{"formula": "rock-salt MgO", "case": "nearest-neighbor Na(Mg)–Hᵢ pair, in its lowest form at each charge", "xc": "DD-r2SCAN", "remark": "not checked against measurements", "relaxation volume in charge state 0 [Å^3]": 7.7, "biaxial strain coefficient of the defect formation energy ((001) plane, tensile positive), lowest value over all orientations, charge state 0 [meV/%]": -130, "largest (most positive or least negative) strain derivative of the formation energy among defect orientations, (001) biaxial tension, q = 0 [meV/%]": -117, "strain derivative of the defect formation energy for uniaxial stress along [110] (tensile strain positive), charge state 0, minimum over defect orientations [meV/%]": -76, "strain derivative of the defect formation energy for uniaxial stress along [110] (tensile strain positive), charge state 0, maximum over defect orientations [meV/%]": -34}